{"compound": "Ruddlesden-Popper Ba4Ti3O10", "system": "(001) film at +2% biaxial strain, space group Fmm2, the ideal Ruddlesden-Popper cell's axes a ≤ b", "method": "LDA", "remark": "not checked against measurements", "average Ti polar off-centering along a [angstrom]": 0.123, "average polar shift of Ti in the b direction [angstrom]": 0.123, "average polar displacement of Ti along c [angstrom]": 0.000}
{"compound": "rutile TiO2 supercell (16 formula units) with 1 Y substituting for Ti and 1 Cl for O", "system": "lowest arrangement found, stress-free, space group Cm, the ideal rutile cell's axes a ≤ b", "method": "LDA", "remark": "not checked against measurements; the rutile cell can't hold a distortion that may lower it; its symmetry isn't settled; undoped rutile TiO2 comes out much too soft; includes local shifts around the defects", "average Ti polar off-centering along a [angstrom]": 0.073, "average polar shift of Ti in the b direction [angstrom]": 0.073, "average polar displacement of Ti along c [angstrom]": 0.008}
{"compound": "rutile TiO2 with 1 P for Ti and 1 N for O in 16 formula units", "system": "lowest arrangement found, stress-free, space group Cm, the ideal rutile cell's axes a ≤ b", "method": "PBEsol", "remark": "not checked against measurements; the rutile cell is partly reconstructed; the rutile cell can't hold a distortion that may lower it; undoped rutile TiO2 comes out much too soft; includes local shifts around the defects", "average Ti polar off-centering along a [angstrom]": 0.005, "average polar shift of Ti in the b direction [angstrom]": 0.042, "average polar displacement of Ti along c [angstrom]": 0.000}
{"compound": "perovskite-phase CaTiO3 with 1 magnesium and 2 niobium co-substituted for titanium in every 8 formula units", "system": "lowest arrangement found, stress-free, space group P1, pseudocubic axes a ≤ b ≤ c", "method": "LDA", "remark": "not checked against measurements; includes local shifts around the defects", "average Ti polar off-centering along a [angstrom]": 0.007, "average polar shift of Ti in the b direction [angstrom]": 0.001, "average polar displacement of Ti along c [angstrom]": 0.037}